Simulation summary

sodium calcium arsenide (Na2CaAs) (F-43m, #216) | r²SCAN+rVV10 | calculated VBM–CBM gap 0.00 eV